{"compound": "B2 PdAl", "space_group": "Pm-3m", "system": "point defect Li_Al, 1-in-16 replacement", "method": "r2SCAN+rVV10", "remark": "doubtful", "substitution energy E_sub [eV]": 0.06}